Computed values

Crystal, Symmetry, System, Functional, Result
C2H6B2F2, P-1, -, r2SCAN+D4, theoretical band gap Eg 3.1 eV
Hg₃Mg₃Rb₄Te₈, C2, -, r2SCAN+rVV10, bulk modulus B0 20 GPa
LaSr₂(103) surface, P4/nmm, -, r²SCAN, E_vac − EF 2.9 eV
Na2InAlSn4, P21, "temperature: 900, bands: hse06, carriers: electrons, doping: 19", "AMSET without the carriers' screening of phonons (r2SCAN's bands fitted to HSE06's, with spin-orbit coupling)", polar optical phonon (POP) fraction of intrinsic electron scattering at 900 K 88 %; Fröhlich scattering rate for electrons in the pristine material at 900 K 35.9 per ps; electrical conductivity at an electron concentration of 10¹⁹ cm⁻³ and 900 K (AMSET) 249 S/cm; AMSET-predicted Seebeck coefficient α at 900 K for 10¹⁹ cm⁻³ electron doping -348 μV/K
Fe2Co7Si3, Immm, -, r²SCAN, theoretical band gap Eg 0.0 eV
Ga₄Cu₄Si₇P₁₂Se₄, P1, -, "MPB, on r2SCAN with the gap of HSE06", minimum pitch between two waveguides at 1310 nm 972 nm
Ge₄TeO₁₁(110) surface, P1̄, -, r²SCAN, surface energy σ 1.1 J/m²
AlGa₃Cd₄Ag₄Te₆Se₆, P1, -, r²SCAN, G 16 GPa; E-modulus 44 GPa
LiC5, Cmmm, spin-orbit: if heavy, anisotropic Eliashberg theory in r2SCAN, "anisotropic Eliashberg Tc (r2SCAN, with any spin-orbit correction) 2.0 K"
ReAsSe, Pmn2₁, -, HSE06 with spin-orbit coupling, theoretical band gap Eg 0.1 eV
Sn₃SeS₂, Pnma, -, r2SCAN+rVV10, bulk modulus B0 32 GPa
Co₃Mn₂VGe₃, Pnma, -, r²SCAN, formation enthalpy -0.2 eV/atom
Ba7PbBe4Ti7O26, Cm, -, HSE, theoretical minimum direct band gap 3.68 eV; theoretical band gap including spin-orbit coupling 3.48 eV
Cu7Ge2, P-62m, -, GGA-PBEsol, bulk modulus B0 144 GPa
KInBr2, P21/m, "gap: HSE06, wavelength: 589, thickness: 500", "r2SCAN+rVV10 with independent particles and HSE06's gap, at long wavelengths", index of refraction n(λ → ∞) at the independent-particle level 2.18; static birefringence Δn (IPA) 1.017
pyrite-type SnN₂, -, -, r²SCAN, theoretical band gap Eg 1.6 eV